DFT-HSE06 gives missing oxygen atom in amorphous In-Ga-Zn oxide with In, Ga and Zn in the atomic ratio 4:2:3 (remark: a learned potential made the glass; probably too shallow; leaves out levels buried in the valence band; some of its traps are shallow in r2SCAN, and may ionise in a larger cell) a standard deviation over sites of the occupied Kohn-Sham defect level, charge 0 of 0.39 eV.